Formula  Space group  Functional  Result
WRh3Pt  P-1  r²SCAN  principal EFG component Vzz at the Pt site -2.78 ×10²¹ V/m²; electric field gradient asymmetry η at the platinum nucleus 0.80
LaScTe2  R3m, #160  r2SCAN+rVV10  principal EFG component Vzz at the La site -2.12 ×10²¹ V/m²; electric field gradient asymmetry η at the lanthanum nucleus 0.00; magnitude of the La quadrupole coupling constant 10.6 MHz; highest-frequency La NQR line 2.26 MHz
Mn5Pd4Pt  Pmmm  r²SCAN  principal EFG component Vzz at the Pt site 11.5 ×10²¹ V/m²; electric field gradient asymmetry η at the platinum nucleus 0.35
KHgMnCl5  C2/c, #15  r2SCAN+U+rVV10  principal EFG component Vzz at the Hg site -20.5 ×10²¹ V/m²; electric field gradient asymmetry η at the mercury nucleus 0.25
K2AuSbCl6  P1, #1  r2SCAN+rVV10  principal EFG component Vzz at the Au site -37.3 ×10²¹ V/m²; electric field gradient asymmetry η at the gold nucleus 0.21; magnitude of the Au quadrupole coupling constant 493 MHz; highest-frequency Au NQR line 248 MHz
IrSe2 (iridium(IV) selenide)  P-1, #2  r2SCAN+rVV10  principal EFG component Vzz at the Ir site -21.1 ×10²¹ V/m²; electric field gradient asymmetry η at the iridium nucleus 0.18; magnitude of the Ir quadrupole coupling constant 416 MHz; highest-frequency Ir NQR line 209 MHz
NbPd2Au  Pmmn, #59  r²SCAN  principal EFG component Vzz at the Au site 12.6 ×10²¹ V/m²; electric field gradient asymmetry η at the gold nucleus 0.61; magnitude of the Au quadrupole coupling constant 167 MHz; highest-frequency Au NQR line 88.7 MHz
LaMgIr2Ga2  P-3m1, #164  r²SCAN  principal EFG component Vzz at the Ir site 16.5 ×10²¹ V/m²; electric field gradient asymmetry η at the iridium nucleus 0.00; magnitude of the Ir quadrupole coupling constant 326 MHz; highest-frequency Ir NQR line 163 MHz
Sr8AuSb5  I-4, #82  r2SCAN+rVV10  principal EFG component Vzz at the Au site -3.26 ×10²¹ V/m²; electric field gradient asymmetry η at the gold nucleus 0.00; magnitude of the Au quadrupole coupling constant 43.1 MHz; highest-frequency Au NQR line 21.6 MHz
BaMg2PdAl  P4/mmm, #123  r²SCAN  principal EFG component Vzz at the Ba site 0.78 ×10²¹ V/m²; electric field gradient asymmetry η at the barium nucleus 0.00; magnitude of the Ba quadrupole coupling constant 4.45 MHz; highest-frequency Ba NQR line 2.22 MHz; electric field gradient asymmetry η at the magnesium nucleus 0.12
CaAgAu  C2/m  r²SCAN  principal EFG component Vzz at the Au site 17.6 ×10²¹ V/m²; electric field gradient asymmetry η at the gold nucleus 0.64; magnitude of the Au quadrupole coupling constant 233 MHz; highest-frequency Au NQR line 124 MHz
Ag2HgSiSe2S2  Fmm2, #42  r²SCAN  principal EFG component Vzz at the Hg site 19.5 ×10²¹ V/m²; electric field gradient asymmetry η at the mercury nucleus 0.97; magnitude of the Hg quadrupole coupling constant 183 MHz; highest-frequency Hg NQR line 105 MHz
SrFeIrP2  I-4m2, #119  r²SCAN  principal EFG component Vzz at the Ir site 16.0 ×10²¹ V/m²; electric field gradient asymmetry η at the iridium nucleus 0.05; magnitude of the Ir quadrupole coupling constant 316 MHz; highest-frequency Ir NQR line 158 MHz
Ba6RhPtAu  P-31c, #163  r²SCAN  principal EFG component Vzz at the Pt site -4.10 ×10²¹ V/m²; electric field gradient asymmetry η at the platinum nucleus 0.00; principal EFG component Vzz at the Au site -2.12 ×10²¹ V/m²; electric field gradient asymmetry η at the gold nucleus 0.00; magnitude of the Au quadrupole coupling constant 28.1 MHz; highest-frequency Au NQR line 14.0 MHz
Cs2HgB9Se9  P-1, #2  r²SCAN  principal EFG component Vzz at the Hg site 58.4 ×10²¹ V/m²; electric field gradient asymmetry η at the mercury nucleus 0.29; magnitude of the Hg quadrupole coupling constant 547 MHz; highest-frequency Hg NQR line 277 MHz
Ti3NbIr2  Cmmm  r²SCAN  principal EFG component Vzz at the Ir site 14.0 ×10²¹ V/m²; electric field gradient asymmetry η at the iridium nucleus 0.06
YOsB2  Pnma, #62  r²SCAN  principal EFG component Vzz at the Os site 16.6 ×10²¹ V/m²; electric field gradient asymmetry η at the osmium nucleus 0.76; magnitude of the Os quadrupole coupling constant 344 MHz; highest-frequency Os NQR line 188 MHz
Sr4Tl3Pb  I4/mmm, #139  r²SCAN  principal EFG component Vzz at the Sr site 0.56 ×10²¹ V/m²; electric field gradient asymmetry η at the strontium nucleus 0.48; magnitude of the Sr quadrupole coupling constant 4.17 MHz; highest-frequency Sr NQR line 0.681 MHz
ZrIrPdCu  Pmmm, #47  r²SCAN  principal EFG component Vzz at the Ir site -21.4 ×10²¹ V/m²; electric field gradient asymmetry η at the iridium nucleus 0.54
SrHg2  P6/mmm  r²SCAN  principal EFG component Vzz at the Hg site 36.9 ×10²¹ V/m²; electric field gradient asymmetry η at the mercury nucleus 0.00
SrPtAuSb2  P2_1/m, #11  r²SCAN  principal EFG component Vzz at the Pt site -7.94 ×10²¹ V/m²; electric field gradient asymmetry η at the platinum nucleus 0.19
TaRh2Pt  P4/mmm  r²SCAN  principal EFG component Vzz at the Pt site -5.19 ×10²¹ V/m²; electric field gradient asymmetry η at the platinum nucleus 0.00
KHgUBr6  P-31c, #163  r2SCAN+U  principal EFG component Vzz at the Hg site 0.81 ×10²¹ V/m²; electric field gradient asymmetry η at the mercury nucleus 0.07
Ru2RhPt  P4mm, #99  r²SCAN  principal EFG component Vzz at the Pt site 4.71 ×10²¹ V/m²; electric field gradient asymmetry η at the platinum nucleus 0.00